DFT results

## isolated slab with 6 metal-atom layers built from bulk P21/c Hf₀.₅Zr₀.₅O₂ in the (-111) orientation, Hf and Zr in alternate planes, bare, doped with 1 Ta for Hf and 1 N for O per 44 Å² cell, dopants in the outermost cation layer
r2SCAN+rVV10 results
remark: not checked against measurements
mean effective co-ordination number of tantalum: 5.6
average bond length d_avg at the Ta site: 2.015 Å
mean QTAIM charge of Ta: 2.81 e
average cation coordination of N: 4
average bond length d_avg at the N site: 2.140 Å
mean QTAIM charge of N: -1.60 e